Relaxed structures from a DFT study of Ru on In's site in InAl3As4 (P-43m)

They can include metastable forms and reference structures, such as a clean host or a free molecule. Learned potentials proposed many of the starting structures, and made any amorphous part.

A periodic cell (Al18As24In5Ru, charge +1), relaxed in HSE06:
48
Lattice="-5.7807 -5.7807 5.7807 -5.7807 5.7807 5.7807 -5.7807 0 -11.5614" pbc="T T T"
Al -8.648 0.054 -8.689
As -7.31 1.541 -7.261
Al -8.692 -2.907 -5.839
In -5.795 -0.001 -5.767
Al -8.702 2.93 -5.74
As -10.185 -4.395 -4.411
As -7.32 -1.542 -4.297
As -10.05 1.491 -4.277
Al -11.609 -2.91 -2.921
Al -8.668 -0.022 -2.895
Al -2.871 -0.034 -2.87
Al -11.515 2.93 -2.932
Al -5.769 2.871 -2.885
As -13.048 1.543 -1.554
As -7.312 -4.295 -1.542
As -10.056 -1.555 -1.544
As -4.303 -1.506 -1.516
As -7.284 1.487 -1.505
As -10.056 4.289 -1.499
Al -8.67 -2.918 -0.007
In -11.552 -0.007 -0.05
In -5.785 -0.005 0.03
Al -8.671 2.881 -0.007
As -1.393 -1.372 1.377
As -10.032 -4.294 1.525
As -7.282 -1.552 1.525
As -13.037 -1.503 1.498
As -10.057 1.487 1.49
As -4.297 1.545 1.542
As -7.285 4.291 1.482
Al -5.737 -2.911 2.904
Al -14.471 -0.036 2.852
Al -8.674 -0.022 2.877
Al -11.575 2.871 2.867
Al -5.83 2.933 2.919
As -4.252 -1.483 4.241
As -10.021 -1.545 4.279
As -7.294 1.491 4.263
As -7.16 -4.396 4.399
In -11.544 -0.004 5.746
Al -8.644 2.925 5.728
Ru -5.788 -5.771 5.782
Al -8.649 -2.908 5.826
In -5.78 0.002 5.772
As -10.036 1.538 7.249
As -7.312 -1.477 7.305
Al -8.697 0.054 8.677
As -10.181 -1.363 10.18

A periodic cell (Al18As24In5Ru, net moment 1 μB), relaxed in HSE06:
48
Lattice="-5.7807 -5.7807 5.7807 -5.7807 5.7807 5.7807 -5.7807 0 -11.5614" pbc="T T T"
Al -8.693 0.041 -8.645
As -7.294 1.537 -7.271
Al -8.695 -2.927 -5.816
In -11.553 0.02 -5.784
In -5.779 0.006 -5.776
Al -8.675 2.954 -5.781
Ru -11.554 5.689 -5.786
As -10.183 -4.421 -4.449
As -13.05 -1.495 -4.281
As -7.311 -1.525 -4.301
As -10.047 1.54 -4.286
Al -11.568 -2.945 -2.952
Al -5.793 -2.893 -2.905
Al -14.416 0.04 -2.92
Al -8.671 0.005 -2.907
Al -11.55 2.977 -2.948
Al -2.852 -0.004 -2.837
As -10.05 -1.543 -1.55
As -13.032 1.553 -1.556
As -7.306 -4.287 -1.535
As -4.297 -1.499 -1.51
As -7.276 1.498 -1.501
As -10.041 4.295 -1.508
As -15.839 -1.33 -1.449
Al -8.664 -2.898 -0.001
In -11.546 0.004 -0.049
In -5.776 0.002 0.041
Al -8.662 2.896 -0.002
As -1.485 -1.322 1.445
As -10.023 -4.288 1.531
As -13.029 -1.494 1.503
As -7.274 -1.542 1.545
As -10.05 1.499 1.497
As -7.284 4.299 1.503
As -4.299 1.552 1.554
Al -14.476 -0.006 2.833
Al -11.537 -2.891 2.898
Al -5.763 -2.946 2.948
Al -8.657 0.006 2.901
Al -5.779 2.978 2.943
As -10.016 -1.525 4.294
As -4.276 -1.499 4.277
As -7.281 1.54 4.282
As -7.155 -4.417 4.451
Al -8.637 -2.924 5.815
In -11.544 0.007 5.767
Al -8.649 2.957 5.78
As -10.034 1.538 7.269

A periodic cell (Al18As24In5Ru, charge -1, net moment 2 μB), relaxed in HSE06:
48
Lattice="-5.7807 -5.7807 5.7807 -5.7807 5.7807 5.7807 -5.7807 0 -11.5614" pbc="T T T"
As -7.33 1.536 -7.278
Al -8.719 -2.975 -5.773
In -5.818 0.001 -5.801
Al -8.714 2.981 -5.805
As -10.119 -4.45 -4.334
As -7.32 -1.53 -4.298
As -10.063 1.543 -4.293
Al -11.549 -2.971 -2.941
Al -5.794 -2.888 -2.894
Al -14.427 -0.005 -2.912
Al -8.686 0.008 -2.915
Al -2.896 0.006 -2.904
Al -11.579 2.975 -2.942
As -7.271 -4.281 -1.489
As -10.061 -1.53 -1.541
As -4.287 -1.498 -1.518
As -13.047 1.534 -1.547
As -7.284 1.495 -1.511
As -10.05 4.281 -1.498
Al -8.669 -2.884 -0.002
In -11.561 0.001 -0.035
In -5.776 -0.001 0.025
Al -8.669 2.887 -0.002
As -1.45 -1.318 1.446
As -10.069 -4.282 1.483
As -13.051 -1.495 1.511
As -7.275 -1.53 1.536
As -10.056 1.495 1.507
As -4.293 1.532 1.54
As -7.287 4.284 1.491
Al -5.792 -2.974 2.937
Al -11.548 -2.888 2.886
Al -14.444 0.007 2.897
Al -8.653 0.007 2.908
Al -2.913 -0.004 2.905
Al -5.761 2.975 2.933
As -7.226 -4.453 4.334
As -10.018 -1.532 4.289
As -4.286 -1.539 4.286
As -7.275 1.543 4.286
Al -8.62 -2.973 5.768
In -11.518 0.001 5.79
In -5.778 -0.002 5.776
Al -8.625 2.979 5.799
As -7.27 -1.535 7.269
As -10.009 1.536 7.273
As -10.11 -1.321 10.108
Ru -11.56 0 11.56

A periodic cell (Al18As24In5Ru, charge -2, net moment 3 μB), relaxed in HSE06:
48
Lattice="-5.7807 -5.7807 5.7807 -5.7807 5.7807 5.7807 -5.7807 0 -11.5614" pbc="T T T"
As -7.292 1.508 -7.304
Al -8.721 -2.93 -5.754
In -5.781 0.005 -5.807
Al -8.711 2.921 -5.836
As -10.142 -4.354 -4.36
As -12.978 4.358 -4.361
As -7.289 -1.502 -4.29
As -10.058 1.519 -4.282
Al -11.537 -2.93 -2.943
Al -5.785 -2.874 -2.883
Al -8.677 0.007 -2.902
Al -2.841 0.046 -2.851
Al -11.611 2.92 -2.931
As -7.291 -4.276 -1.504
As -10.067 -1.503 -1.514
As -4.248 -1.511 -1.512
As -13.081 1.509 -1.509
As -7.279 1.51 -1.509
As -10.053 4.27 -1.528
Al -8.669 -2.873 -0.001
In -11.584 -0.001 -0.007
In -5.752 0 -0.003
Al -8.67 2.907 -0.002
As -10.05 -4.278 1.499
As -13.089 -1.509 1.505
As -7.269 -1.5 1.507
As -10.061 1.51 1.503
As -4.259 1.509 1.505
As -7.285 4.271 1.521
Al -14.497 0.046 2.845
Al -2.848 -0.042 2.845
Al -11.557 -2.874 2.877
Al -5.803 -2.931 2.936
Al -8.662 0.007 2.895
Al -5.73 2.919 2.925
As -10.05 -1.503 4.283
As -4.265 -1.506 4.266
As -7.284 1.519 4.277
As -7.199 -4.353 4.354
As -4.359 4.355 4.354
Al -8.619 -2.929 5.749
In -11.557 0.005 5.796
In -5.778 -0.014 5.776
Al -8.629 2.922 5.832
As -7.293 -1.503 7.288
As -10.049 1.507 7.297
Al -8.712 -0.04 8.711
Ru -11.559 0.001 11.556

A periodic cell (Al18As24In5Ru, charge +3, net moment 2 μB), relaxed in HSE06:
48
Lattice="-5.7807 -5.7807 5.7807 -5.7807 5.7807 5.7807 -5.7807 0 -11.5614" pbc="T T T"
As -7.144 -1.353 -10.197
Al -8.671 0.088 -8.666
As -7.31 1.548 -7.244
Al -8.66 -2.889 -5.853
Ru -11.565 -5.762 -5.775
In -5.795 -0.004 -5.746
Al -8.682 2.915 -5.702
As -10.192 -4.381 -4.418
As -7.312 -1.546 -4.283
As -10.046 1.481 -4.274
Al -11.631 -2.893 -2.894
Al -8.663 -0.037 -2.885
Al -2.893 -0.044 -2.882
Al -11.471 2.905 -2.903
Al -5.78 2.869 -2.88
As -7.305 -4.285 -1.545
As -10.041 -1.57 -1.539
As -4.303 -1.491 -1.501
As -13.03 1.548 -1.545
As -7.297 1.493 -1.505
As -10.056 4.313 -1.493
Al -8.67 -2.937 0
In -11.519 -0.013 -0.045
In -5.816 -0.015 0.032
Al -8.667 2.88 -0.001
As -10.038 -4.284 1.539
As -7.296 -1.565 1.531
As -13.026 -1.485 1.493
As -10.041 1.494 1.5
As -4.314 1.549 1.54
As -7.282 4.319 1.479
Al -5.712 -2.894 2.887
Al -14.444 -0.046 2.87
Al -8.678 -0.037 2.879
Al -11.568 2.867 2.87
Al -5.869 2.913 2.893
As -4.241 -1.485 4.242
As -10.024 -1.552 4.275
As -7.29 1.482 4.266
As -7.15 -4.385 4.421
In -11.536 -0.004 5.732
Al -8.658 2.904 5.699
In -5.775 -0.004 5.772
Al -8.677 -2.889 5.85
As -10.034 1.543 7.245
As -7.313 -1.474 7.31
Al -8.666 0.087 8.658
As -10.209 -1.344 10.201

A periodic cell (Al18As24In5Ru, charge -3, net moment 2 μB), relaxed in HSE06:
48
Lattice="-5.7807 -5.7807 5.7807 -5.7807 5.7807 5.7807 -5.7807 0 -11.5614" pbc="T T T"
As -10.052 -1.518 -7.284
As -7.291 1.512 -7.306
In -5.781 0.012 -5.804
Al -8.711 2.94 -5.849
Al -8.751 -2.965 -5.738
As -10.207 -4.428 -4.429
As -7.303 -1.497 -4.298
As -10.062 1.538 -4.288
Al -11.524 -2.964 -2.979
Al -5.794 -2.857 -2.883
Al -14.47 -0.029 -2.868
Al -8.683 0.022 -2.907
Al -11.623 2.943 -2.938
Al -2.819 0.07 -2.823
As -7.299 -4.266 -1.509
As -10.071 -1.505 -1.527
As -4.251 -1.502 -1.511
As -15.874 -1.399 -1.465
As -13.077 1.516 -1.509
As -7.277 1.521 -1.511
As -10.05 4.279 -1.532
Al -8.669 -2.85 0.001
In -11.582 0 -0.014
In -5.755 0.003 0.005
Al -8.671 2.918 -0.002
As -10.042 -4.269 1.506
As -13.089 -1.501 1.505
As -7.261 -1.502 1.521
As -1.461 -1.396 1.456
As -10.064 1.519 1.506
As -4.262 1.517 1.504
As -7.29 4.28 1.525
Al -14.519 0.07 2.817
Al -11.548 -2.857 2.876
Al -8.656 0.021 2.899
Al -2.87 -0.033 2.861
Al -5.72 2.942 2.933
Al -5.812 -2.966 2.972
As -10.036 -1.5 4.29
As -7.283 1.538 4.284
As -7.131 -4.425 4.422
Al -8.586 -2.962 5.733
In -11.558 0.01 5.794
In -5.779 -0.02 5.775
Al -8.631 2.942 5.846
Ru -5.779 5.626 5.775
As -7.283 -1.513 7.279
As -10.05 1.511 7.297

A periodic cell (Al18As24In5Ru, charge +2, net moment 1 μB), relaxed in DD-RSH-CAM with forces of up to 0.12 eV/Å left:
48
Lattice="-5.7807 -5.7807 5.7807 -5.7807 5.7807 5.7807 -5.7807 0 -11.5614" pbc="T T T"
As -7.15 -1.368 -10.185
Al -8.655 0.081 -8.682
As -7.309 1.551 -7.253
Al -8.661 -2.892 -5.86
In -5.795 0.001 -5.756
Al -8.681 2.929 -5.711
As -10.19 -4.385 -4.404
As -13.09 -1.471 -4.251
As -7.316 -1.547 -4.289
As -10.042 1.49 -4.277
Al -11.617 -2.893 -2.904
Al -8.658 -0.02 -2.892
Al -2.883 -0.045 -2.881
Al -11.48 2.932 -2.924
Al -5.769 2.872 -2.882
As -13.025 1.549 -1.558
As -7.305 -4.287 -1.545
As -10.041 -1.558 -1.548
As -4.311 -1.492 -1.512
As -7.286 1.496 -1.507
As -10.049 4.302 -1.49
Al -8.665 -2.921 -0.006
In -11.524 -0.002 -0.049
In -5.801 0.002 0.031
Al -8.665 2.886 -0.007
As -10.03 -4.285 1.531
As -7.286 -1.552 1.531
As -13.019 -1.488 1.496
As -10.044 1.497 1.493
As -4.309 1.552 1.55
As -7.282 4.306 1.475
Al -5.717 -2.893 2.887
Al -14.448 -0.047 2.866
Al -8.675 -0.021 2.877
Al -11.566 2.87 2.868
Al -5.855 2.936 2.911
As -4.239 -1.48 4.236
As -10.012 -1.551 4.273
As -7.29 1.489 4.263
As -7.143 -4.385 4.393
In -11.531 -0.001 5.738
Al -8.654 2.923 5.698
Ru -5.785 -5.757 5.785
Al -8.667 -2.894 5.85
In -5.773 0.011 5.771
As -10.025 1.547 7.246
Al -8.675 0.08 8.67
As -10.199 -1.354 10.184

A periodic cell (Al18As24In5Ru, charge +1), relaxed in DD-RSH-CAM:
48
Lattice="-5.7807 -5.7807 5.7807 -5.7807 5.7807 5.7807 -5.7807 0 -11.5614" pbc="T T T"
Al -8.644 0.052 -8.693
As -7.313 1.543 -7.261
Al -8.696 -2.911 -5.839
In -5.796 -0.001 -5.767
Al -8.705 2.933 -5.742
As -10.191 -4.4 -4.416
As -7.323 -1.545 -4.298
As -10.05 1.492 -4.278
Al -11.609 -2.914 -2.925
Al -8.668 -0.022 -2.895
Al -2.867 -0.033 -2.866
Al -11.517 2.933 -2.936
Al -5.77 2.872 -2.885
As -13.049 1.546 -1.556
As -7.314 -4.295 -1.545
As -10.056 -1.559 -1.547
As -4.302 -1.507 -1.516
As -7.285 1.487 -1.504
As -10.056 4.288 -1.5
In -11.553 -0.007 -0.053
Al -8.67 -2.918 -0.007
In -5.784 -0.005 0.033
Al -8.671 2.882 -0.007
As -1.387 -1.366 1.371
As -10.03 -4.295 1.527
As -7.282 -1.554 1.528
As -13.038 -1.503 1.498
As -10.057 1.487 1.49
As -4.296 1.547 1.545
As -7.285 4.291 1.483
Al -14.475 -0.034 2.848
Al -5.738 -2.915 2.908
Al -8.674 -0.023 2.879
Al -11.575 2.871 2.867
Al -5.828 2.937 2.922
As -4.249 -1.483 4.238
As -10.018 -1.548 4.279
As -7.294 1.492 4.263
As -7.154 -4.401 4.405
In -11.543 -0.003 5.746
Al -8.641 2.929 5.73
Ru -5.787 -5.77 5.781
Al -8.646 -2.912 5.825
In -5.78 0.001 5.772
As -10.034 1.54 7.249
As -7.315 -1.477 7.308
Al -8.701 0.053 8.68
As -10.187 -1.358 10.186

A periodic cell (Al18As24In5Ru, net moment 1 μB), relaxed in DD-RSH-CAM:
48
Lattice="-5.7807 -5.7807 5.7807 -5.7807 5.7807 5.7807 -5.7807 0 -11.5614" pbc="T T T"
Al -8.696 0.04 -8.641
As -7.294 1.538 -7.271
Al -8.696 -2.929 -5.816
In -11.553 0.021 -5.784
In -5.779 0.006 -5.776
Al -8.677 2.957 -5.784
Ru -11.555 5.685 -5.786
As -10.184 -4.424 -4.453
As -13.049 -1.497 -4.282
As -7.313 -1.526 -4.301
As -10.047 1.543 -4.285
Al -11.566 -2.948 -2.954
Al -11.554 2.981 -2.951
Al -5.793 -2.893 -2.905
Al -14.413 0.039 -2.924
Al -8.672 0.006 -2.908
Al -2.849 -0.004 -2.835
As -10.049 -1.547 -1.553
As -13.032 1.555 -1.558
As -7.308 -4.287 -1.537
As -4.295 -1.5 -1.511
As -15.833 -1.324 -1.451
As -7.276 1.497 -1.501
As -10.041 4.293 -1.511
In -11.546 0.003 -0.052
Al -8.664 -2.898 -0.001
In -5.775 0.001 0.043
Al -8.662 2.897 -0.002
As -1.491 -1.316 1.448
As -10.022 -4.288 1.533
As -13.031 -1.495 1.503
As -7.275 -1.544 1.548
As -10.049 1.499 1.496
As -7.284 4.298 1.505
As -4.299 1.554 1.556
Al -14.478 -0.005 2.831
Al -11.538 -2.891 2.899
Al -8.656 0.006 2.902
Al -5.775 2.982 2.947
Al -5.764 -2.949 2.95
As -10.014 -1.528 4.293
As -4.278 -1.501 4.277
As -7.281 1.543 4.282
As -7.154 -4.419 4.455
Al -8.636 -2.925 5.815
In -11.544 0.007 5.767
Al -8.648 2.959 5.783
As -10.034 1.538 7.269

A periodic cell (Al18As24In5Ru, charge -1, net moment 2 μB), relaxed in DD-RSH-CAM:
48
Lattice="-5.7807 -5.7807 5.7807 -5.7807 5.7807 5.7807 -5.7807 0 -11.5614" pbc="T T T"
As -7.331 1.538 -7.279
Al -8.72 -2.976 -5.769
In -5.819 0 -5.803
Al -8.714 2.982 -5.808
As -10.11 -4.452 -4.326
As -7.32 -1.53 -4.297
As -10.063 1.546 -4.292
Al -11.545 -2.972 -2.941
Al -5.793 -2.888 -2.894
Al -14.421 -0.005 -2.918
Al -8.686 0.008 -2.916
Al -2.901 0.006 -2.91
Al -11.583 2.977 -2.943
As -7.268 -4.28 -1.486
As -10.06 -1.53 -1.542
As -4.285 -1.499 -1.519
As -13.048 1.535 -1.547
As -7.284 1.495 -1.511
As -10.049 4.278 -1.5
Al -8.669 -2.884 -0.002
In -11.561 0 -0.035
In -5.775 -0.001 0.025
Al -8.669 2.886 -0.002
As -10.072 -4.28 1.481
As -13.053 -1.496 1.511
As -7.277 -1.529 1.536
As -1.458 -1.316 1.454
As -10.056 1.495 1.507
As -4.292 1.534 1.54
As -7.288 4.282 1.492
Al -5.796 -2.975 2.937
Al -11.549 -2.888 2.886
Al -14.438 0.007 2.903
Al -8.653 0.008 2.91
Al -2.919 -0.004 2.911
Al -5.757 2.977 2.934
As -7.234 -4.455 4.325
As -10.018 -1.533 4.288
As -4.289 -1.543 4.288
As -7.276 1.546 4.286
Al -8.62 -2.974 5.764
In -11.517 0 5.792
In -5.778 -0.001 5.776
Al -8.625 2.98 5.802
As -7.267 -1.539 7.267
As -10.009 1.538 7.275
As -10.102 -1.319 10.099
Ru -11.56 0 11.559

A periodic cell (Al18As24In5Ru, charge -2, net moment 3 μB), relaxed in DD-RSH-CAM:
48
Lattice="-5.7807 -5.7807 5.7807 -5.7807 5.7807 5.7807 -5.7807 0 -11.5614" pbc="T T T"
As -7.29 1.506 -7.306
Al -8.717 -2.926 -5.751
In -5.78 0.004 -5.809
Al -8.707 2.917 -5.838
As -10.132 -4.344 -4.351
As -12.987 4.348 -4.353
As -7.287 -1.5 -4.288
As -10.057 1.521 -4.281
Al -11.534 -2.926 -2.939
Al -5.783 -2.875 -2.883
Al -8.677 0.008 -2.901
Al -2.845 0.048 -2.855
Al -11.614 2.916 -2.927
As -7.289 -4.275 -1.502
As -10.064 -1.501 -1.512
As -4.245 -1.512 -1.514
As -13.083 1.507 -1.507
As -7.28 1.51 -1.508
As -10.051 4.268 -1.53
Al -8.669 -2.873 -0.001
In -11.585 -0.002 -0.005
In -5.751 -0.001 -0.005
Al -8.67 2.907 -0.002
As -10.053 -4.276 1.497
As -13.092 -1.51 1.506
As -7.271 -1.497 1.505
As -10.06 1.51 1.503
As -4.256 1.507 1.503
As -7.287 4.27 1.523
Al -14.494 0.048 2.849
Al -2.851 -0.045 2.848
Al -11.559 -2.874 2.877
Al -5.806 -2.927 2.932
Al -8.663 0.008 2.895
Al -5.728 2.916 2.922
As -7.208 -4.344 4.345
As -10.052 -1.502 4.28
As -4.266 -1.509 4.267
As -7.284 1.521 4.276
As -4.351 4.346 4.346
Al -8.622 -2.926 5.746
In -11.558 0.004 5.798
In -5.778 -0.012 5.776
Al -8.633 2.918 5.834
As -7.291 -1.505 7.287
As -10.05 1.506 7.3
Al -8.708 -0.044 8.708
Ru -11.559 0.002 11.556

A periodic cell (Al18As24In5Ru, charge +3, net moment 2 μB), relaxed in DD-RSH-CAM:
48
Lattice="-5.7807 -5.7807 5.7807 -5.7807 5.7807 5.7807 -5.7807 0 -11.5614" pbc="T T T"
As -7.151 -1.358 -10.187
Al -8.674 0.101 -8.66
As -7.31 1.546 -7.236
Al -8.653 -2.882 -5.862
Ru -11.566 -5.757 -5.772
In -5.796 -0.005 -5.737
Al -8.678 2.914 -5.69
As -10.183 -4.386 -4.397
As -7.32 -1.551 -4.276
As -10.043 1.475 -4.274
Al -11.643 -2.882 -2.883
Al -2.909 -0.064 -2.892
Al -8.658 -0.029 -2.88
Al -11.454 2.906 -2.9
Al -5.781 2.864 -2.875
As -13.029 1.55 -1.552
As -7.305 -4.282 -1.547
As -10.035 -1.572 -1.546
As -4.319 -1.494 -1.499
As -7.292 1.49 -1.499
As -10.054 4.309 -1.482
In -11.515 -0.006 -0.053
Al -8.669 -2.934 -0.002
In -5.818 -0.007 0.039
Al -8.668 2.876 -0.002
As -10.036 -4.28 1.54
As -7.299 -1.567 1.537
As -13.015 -1.488 1.49
As -10.045 1.492 1.493
As -4.316 1.55 1.547
As -7.284 4.314 1.472
Al -5.701 -2.884 2.876
Al -14.43 -0.066 2.883
Al -8.682 -0.03 2.873
Al -11.564 2.864 2.866
Al -5.887 2.91 2.891
As -4.239 -1.482 4.24
As -10.016 -1.558 4.267
As -7.295 1.476 4.267
As -7.158 -4.391 4.4
In -11.536 -0.006 5.724
Al -8.663 2.906 5.685
In -5.775 0.007 5.772
Al -8.683 -2.883 5.859
As -10.033 1.541 7.238
As -7.314 -1.471 7.31
Al -8.662 0.099 8.652
As -10.206 -1.346 10.192

A periodic cell (Al18As24In5Ru, charge -3, net moment 2 μB), relaxed in DD-RSH-CAM:
48
Lattice="-5.7807 -5.7807 5.7807 -5.7807 5.7807 5.7807 -5.7807 0 -11.5614" pbc="T T T"
As -7.288 1.5 -7.307
Al -8.727 -2.939 -5.752
In -5.774 -0.002 -5.795
Al -8.703 2.906 -5.84
As -10.132 -4.356 -4.353
As -13.061 -1.511 -4.279
As -7.293 -1.499 -4.29
As -10.059 1.522 -4.279
Al -11.531 -2.942 -2.946
Al -5.782 -2.852 -2.884
Al -14.485 -0.033 -2.855
Al -8.67 0.009 -2.897
Al -2.854 0.049 -2.86
Al -11.618 2.91 -2.927
As -7.284 -4.268 -1.502
As -10.065 -1.499 -1.52
As -4.248 -1.504 -1.506
As -13.084 1.506 -1.505
As -7.277 1.517 -1.506
As -10.057 4.276 -1.531
As -15.896 -1.44 -1.444
Al -8.665 -2.844 -0.003
In -11.573 -0.007 -0.005
In -5.764 -0.006 -0.006
Al -8.671 2.926 -0.003
As -1.444 -1.443 1.438
As -10.05 -4.265 1.494
As -13.089 -1.501 1.501
As -7.268 -1.496 1.515
As -10.062 1.515 1.499
As -4.258 1.508 1.501
As -7.287 4.278 1.522
Al -2.854 -0.032 2.847
Al -11.558 -2.853 2.874
Al -5.807 -2.944 2.943
Al -14.485 0.05 2.854
Al -8.667 0.007 2.89
Al -5.726 2.914 2.922
As -7.211 -4.354 4.349
As -10.045 -1.503 4.279
As -4.272 -1.515 4.269
As -7.286 1.524 4.277
Al -8.612 -2.935 5.747
In -11.562 -0.008 5.785
In -5.777 0.001 5.772
Al -8.64 2.907 5.838
Ru -5.784 5.755 5.78
As -10.056 1.497 7.304
